{"formula": "CaLaMgTaO6", "sg": "Pc", "xc": "r2SCAN+rVV10", "net magnetic moment μ [μB per atom]": 0.00}
{"formula": "NbTe16Se7O56", "sg": "Cm", "xc": "HSE06+D3", "mass per unit volume [g/cc]": 4.94, "energy above the convex hull of competing phases [meV per atom]": 62}
{"formula": "UTiNb2O10", "sg": "Fddd", "xc": "r2SCAN+rVV10", "net magnetic moment μ [μB per atom]": 0.00}
{"formula": "CdSn2Te3", "sg": "P-3m1", "xc": "r2SCAN+rVV10", "mass per unit volume [g/cc]": 6.69, "energy above the convex hull of competing phases [meV per atom]": 42, "crystal binding energy relative to isolated atoms [eV/atom]": 2.95, "DOS(EF) [per eV per atom]": 0.05}
{"formula": "Si2Te", "sg": "Pmmn", "xc": "r2SCAN+rVV10", "exfoliation energy [meV/Å^2]": 26.9, "single-layer E_vac − E_VBM (E_vac − EF for a metal) [eV]": 4.057, "net magnetic moment per unit area of a freestanding monolayer [μB per nm²]": 0, "computed Eg(monolayer) − Eg(bulk) [eV]": 0.00, "ΔE_vac across an isolated layer [eV]": 0.00}
{"formula": "BiIn3Te2", "sg": "I4/mmm", "xc": "r2SCAN+rVV10", "lowest E_f (antisite pair) [eV]": 0.05}
{"formula": "PbGa2I6", "sg": "R3", "case": "(11-26) surface", "xc": "r2SCAN+rVV10", "surface energy γ [J m⁻²]": 0.21}
{"formula": "In4Te3", "sg": "Pnnm", "xc": "G0W0 from r2SCAN (with r2SCAN's spin-orbit coupling added)", "computed G0W0+SOC direct band gap [eV]": 0.55, "computed direct QP gap minus fundamental QP gap (G_0W_0, SOC included) [eV]": 0.00}
{"formula": "Li13Sn5", "sg": "P-3m1", "xc": "r2SCAN+rVV10", "compression modulus [GPa]": 32}
{"formula": "Sr2Pt7ZnP3", "sg": "I-4m2", "case": "(116) surface", "xc": "DFT-r2SCAN", "surface energy γ [J m⁻²]": 0.99}
{"formula": "LiRh4Al3", "sg": "Im-3m", "xc": "DFT-r2SCAN", "mass per unit volume [g/cc]": 8.04, "energy above the convex hull of competing phases [meV per atom]": 15, "crystal binding energy relative to isolated atoms [eV/atom]": 5.24, "DOS(EF) [per eV per atom]": 0.26}
{"formula": "MgSiO3", "sg": "C2/c", "case": "(100) surface", "xc": "DFT-r2SCAN", "remark": "a learned potential puts a cut that couldn't be used 0.43 J/m² lower; the crystal distorts in a learned potential", "electron affinity Eea calculated with a semilocal XC functional [eV]": 2.23, "semi-local DFT ionization potential (IP) [eV]": 7.25}
{"formula": "KNi2S2", "sg": "P-3m1", "case": "(0001) surface, slab: large", "xc": "BEEF-vdW, on RPBE's structures", "adsorption energy ΔE_Cl calculated with the BEEF-vdW functional [eV]": -2.15}
{"formula": "Ca3In2Br8", "sg": "R-3m", "xc": "r2SCAN+rVV10", "mean atomic volume [Å³/atom]": 36.0}
{"formula": "MgMn2(PO4)2", "sg": "P21/c", "xc": "r2SCAN+U", "compression modulus [GPa]": 89}
{"formula": "BaMg2F6", "sg": "Pnma", "xc": "DFT-r2SCAN", "formation energy per atom [eV/atom]": -3.94}
{"formula": "LiNiSbO4", "sg": "P4122", "xc": "r2SCAN+U", "maximum local magnetic moment [Bohr magnetons]": 1.69, "spontaneous magnetization [T]": 0.00, "FM stabilisation energy against the most favourable competing order [meV per magnetic atom]": -3}
{"formula": "AcI3", "sg": "P63/mmc", "xc": "r2SCAN+rVV10", "mean atomic volume [Å³/atom]": 53.0}
{"formula": "CdZnSeS", "sg": "R3m", "xc": "HSE06+D3", "formation energy per atom [eV/atom]": -0.75}
{"formula": "CeN", "sg": "Fm-3m", "xc": "DFT-r2SCAN", "remark": "the magnetic order is undecided", "net magnetic moment μ [μB per atom]": 0.34}
{"formula": "InMo3Se3", "sg": "P63/m", "case": "(11-20) surface", "xc": "DFT-r2SCAN", "surface energy γ [J m⁻²]": 0.15}
{"formula": "MgSnN2", "sg": "Pna21", "xc": "the study of doping limits (r2SCAN, against HSE06's band edges)", "E_CBM − E_pin for n-type doping [eV]": -0.55, "lowest Fermi level attainable by p-type doping, referenced to the VBM [eV]": 1.16, "higher of the two doping limits, each measured into the gap from its band edge [eV]": 1.16}
{"formula": "Sc15Mo8ReO48", "sg": "Fmm2", "xc": "DFT-r2SCAN", "mass per unit volume [g/cc]": 4.74, "energy above the convex hull of competing phases [meV per atom]": 52, "crystal binding energy relative to isolated atoms [eV/atom]": 6.44}
{"formula": "Ag5Au3S4", "sg": "P1", "xc": "DFT-r2SCAN", "optical dielectric constant calculated with r2SCAN": 8.01}